r2SCAN meta-GGA predicts that Pr4Mg7Ge6 (space group C2/m) has a modulus of rigidity (G) of 46.5 GPa, an E-modulus of 112 GPa, a Poisson's ratio of 0.21, a crystal density of 4.92 g/cm^3, a bulk modulus of 63.3 GPa and a universal anisotropic index of 0.18. r2SCAN meta-GGA gives Al₃CuZr₂ (space group R3̄m, No. 166) a modulus of rigidity (G) of 85.7 GPa, an E-modulus of 209 GPa, a Poisson's ratio of 0.22, a crystal density of 5.35 g/cm^3, a bulk modulus of 124 GPa and a universal anisotropic index of 0.07. r²SCAN+rVV10 gives Sn₅SrTe₆ (space group C2/m, No. 12) a modulus of rigidity (G) of 26.2 GPa, an E-modulus of 65.6 GPa, a Poisson's ratio of 0.25, a crystal density of 6.10 g/cm^3, a bulk modulus of 44.4 GPa and a universal anisotropic index of 3.1. r2SCAN meta-GGA gives GaCo₅ (space group C2/m, No. 12) a modulus of rigidity (G) of 73.4 GPa, an E-modulus of 195 GPa, a Poisson's ratio of 0.33, a crystal density of 8.92 g/cm^3, a bulk modulus of 188 GPa and a universal anisotropic index of 3.5. r2SCAN meta-GGA predicts that Ga₃In₂Zn (space group Cm, No. 8) has a modulus of rigidity (G) of 14.3 GPa, an E-modulus of 39.5 GPa, a Poisson's ratio of 0.38, a crystal density of 6.84 g/cm^3, a bulk modulus of 52.4 GPa and a universal anisotropic index of 2.4. r²SCAN+rVV10 predicts that Sr6AgN (space group C2/m) has a modulus of rigidity (G) of 10.1 GPa, an E-modulus of 25.7 GPa, a Poisson's ratio of 0.27, a crystal density of 3.42 g/cm^3, a bulk modulus of 18.0 GPa and a universal anisotropic index of 0.56. r2SCAN meta-GGA predicts that Y3MgAg4 (space group P4/mmm) has a modulus of rigidity (G) of 22.2 GPa, an E-modulus of 60.1 GPa, a Poisson's ratio of 0.36, a crystal density of 6.65 g/cm^3, a bulk modulus of 69.1 GPa and a universal anisotropic index of 0.31. r2SCAN meta-GGA gives In₂Sr (space group P6₃/mmc, No. 194) a modulus of rigidity (G) of 31.6 GPa, an E-modulus of 74.8 GPa, a Poisson's ratio of 0.18, a crystal density of 5.90 g/cm^3, a bulk modulus of 38.5 GPa and a universal anisotropic index of 0.27.